Simulation summary

[OFR2] Sn₃YAs₄ (Pm3̄m) (remark: doubtful: it includes the strain energy of another functional's geometry): energy of mixing from SnAs and YAs in the Fm-3m structure = 68.81 meV/atom